* SrAlO(AsO4) (C2/c): r2SCAN+rVV10 bulk modulus B 126 GPa
* CaPbMn2O6 (Pmc2_1): r2SCAN+U shear modulus of elasticity 81 GPa, modulus of elasticity 209 GPa
* AlVSeS3 (P2_1): r2SCAN+rVV10 atomic volume 25.3 Å3/atom
* Ti5C2S (Cmcm): DFT-r2SCAN ρ_calc 4.71 g/cm3, decomposition energy (negative if stable) 2 meV/atom, E_coh per atom 6.22 eV per atom, D(E_F) 0.49 per eV per atom
* PtTcO4 (I41md), (101) surface: DFT-r2SCAN surface energy per unit area 1.37 J/m²
* Mn22GaB6 (Fm-3m): DFT-r2SCAN atomic volume 11.1 Å3/atom
* CaMn3Pt2 (P6/mmm): DFT-r2SCAN maximum magnetic moment on an individual atom 3.97 μ_B, J_s 0.00 T, absolute spin polarisation at the Fermi level 0.00 %, min(E_non-FM) − E_FM -136.8 meV per magnetic atom
* PdAl2O4 (C2/m): DFT-r2SCAN E_form -2.46 eV per atom
* RbKBa5MgFe4W2O19 (P6_3mc): DFT-r2SCAN atomic volume 15.2 Å3/atom
* ZrIrBi (F-43m): DFT-r2SCAN bulk modulus B 146 GPa
* Nb6WBi (F4_132): DFT-r2SCAN shear modulus of elasticity 71 GPa, modulus of elasticity 189 GPa
* Fe5N (P2/m): DFT-r2SCAN ρ_calc 7.30 g/cm3, decomposition energy (negative if stable) 23 meV/atom, D(E_F) 0.32 per eV per atom
* Hg3Sb2Se3 (R3m): r2SCAN+D4 E_form -0.07 eV per atom
* La2FeTe4 (I-4m2): r2SCAN+rVV10 E_form -1.28 eV per atom
* rock-salt ZnO (Fm-3m): DFT-r2SCAN net magnetization 0.00 μB per atom; vs experiment: ZnO (P63mc): saturation moment per atom = 0.0045 μB (298 K, defect-induced magnetism, 480 nm thick film, maximum versus thickness; bulk is diamagnetic, SQUID magnetometry)
* ZnGa(CN2)N (Pmn2_1): r2SCAN+rVV10 atomic volume 11.5 Å3/atom